{"compound": "Ca3MgPd3", "space_group": "Cmcm, #63", "method": "r²SCAN", "reflectivity (450 nm) [%]": 42, "reflectivity (550 nm) [%]": 52, "reflectivity (633 nm) [%]": 62, "reflectivity (650 nm) [%]": 64}
{"compound": "YbRh6As4", "space_group": "P-6m2", "method": "r²SCAN", "reflectivity (450 nm) [%]": 52, "reflectivity (550 nm) [%]": 51, "reflectivity (633 nm) [%]": 50, "reflectivity (650 nm) [%]": 50}
{"compound": "Sr3Zn2Si2", "space_group": "C2/m", "method": "r²SCAN", "reflectivity (450 nm) [%]": 41, "reflectivity (550 nm) [%]": 42, "reflectivity (633 nm) [%]": 44, "reflectivity (650 nm) [%]": 44}
{"compound": "Pt9InAl2", "space_group": "P4/mmm, #123", "method": "r²SCAN", "reflectivity (450 nm) [%]": 66, "reflectivity (550 nm) [%]": 63, "reflectivity (633 nm) [%]": 61, "reflectivity (650 nm) [%]": 61}
{"compound": "L12 ScPd3", "space_group": "Pm-3m", "method": "r²SCAN", "reflectivity (450 nm) [%]": 72, "reflectivity (550 nm) [%]": 59, "reflectivity (633 nm) [%]": 52, "reflectivity (650 nm) [%]": 51}
{"compound": "ZrCoBN", "space_group": "P4/nmm, #129", "method": "r²SCAN", "reflectivity (450 nm) [%]": 48, "reflectivity (550 nm) [%]": 45, "reflectivity (633 nm) [%]": 47, "reflectivity (650 nm) [%]": 46}
{"compound": "Ti2Pd9In", "space_group": "P4/mmm", "method": "r²SCAN", "reflectivity (450 nm) [%]": 62, "reflectivity (550 nm) [%]": 65, "reflectivity (633 nm) [%]": 67, "reflectivity (650 nm) [%]": 67}
{"compound": "Sr3Ag3Ga8", "space_group": "Immm", "method": "r²SCAN", "reflectivity (450 nm) [%]": 59, "reflectivity (550 nm) [%]": 57, "reflectivity (633 nm) [%]": 60, "reflectivity (650 nm) [%]": 60}
{"compound": "DyRhIn5", "space_group": "P4/mmm, #123", "method": "r²SCAN", "reflectivity (450 nm) [%]": 60, "reflectivity (550 nm) [%]": 58, "reflectivity (633 nm) [%]": 59, "reflectivity (650 nm) [%]": 59}
{"compound": "YbFe2Si2", "space_group": "I4/mmm, #139", "method": "r²SCAN", "reflectivity (450 nm) [%]": 38, "reflectivity (550 nm) [%]": 46, "reflectivity (633 nm) [%]": 51, "reflectivity (650 nm) [%]": 52}
{"compound": "Mg2Zr2Pd3", "space_group": "R3m", "method": "r²SCAN", "reflectivity (450 nm) [%]": 42, "reflectivity (550 nm) [%]": 51, "reflectivity (633 nm) [%]": 50, "reflectivity (650 nm) [%]": 50}
{"compound": "Mg3PtGa3", "space_group": "C2/m", "method": "r²SCAN", "reflectivity (450 nm) [%]": 66, "reflectivity (550 nm) [%]": 63, "reflectivity (633 nm) [%]": 69, "reflectivity (650 nm) [%]": 69}
{"compound": "SrNi5P2", "space_group": "Immm", "method": "r²SCAN", "reflectivity (450 nm) [%]": 46, "reflectivity (550 nm) [%]": 50, "reflectivity (633 nm) [%]": 54, "reflectivity (650 nm) [%]": 54}
{"compound": "Y4Ni2Zn3", "space_group": "P2/m, #10", "method": "r²SCAN", "reflectivity (450 nm) [%]": 51, "reflectivity (550 nm) [%]": 53, "reflectivity (633 nm) [%]": 54, "reflectivity (650 nm) [%]": 55}
{"compound": "Y2Ni3CuP4", "space_group": "P-4m2, #115", "method": "r²SCAN", "reflectivity (450 nm) [%]": 50, "reflectivity (550 nm) [%]": 49, "reflectivity (633 nm) [%]": 47, "reflectivity (650 nm) [%]": 46}
{"compound": "YNi4Au3O12", "space_group": "Im-3, #204", "method": "r2SCAN+U", "reflectivity (450 nm) [%]": 24, "reflectivity (550 nm) [%]": 18, "reflectivity (633 nm) [%]": 15, "reflectivity (650 nm) [%]": 14}